DFT results

RbHgTlCl6 [P312], (11-20) surface, 3.4 Å film | PBEsol | electron affinity: 4.45 eV
ordered In0.2Al0.8N [Imm2, orthorhombic], neutral V_In center, supercell size: 50 atoms | HSE06 | average outward movement of the atoms coordinating the defect site: 0.083 Å | maximum displacement of a host atom from its unrelaxed position: 0.181 Å